First-principles data

With SCAN, we obtain for the (11-20) surface plane of lanthanum yttrium sulfide (space group P3m1, no. 156) (9.0 Å thick layer) an ionization potential of 5.1 eV.
Calculations on a substitutional Cd impurity at the In site (next to 1 P and 3 Sb) in In2PSb (space group R3m, no. 160) (doped with 7.14% cadmium) with DFT (r2SCAN) yield a density of states within about 0.4 eV of the Fermi level of 0.129 states/eV per atom.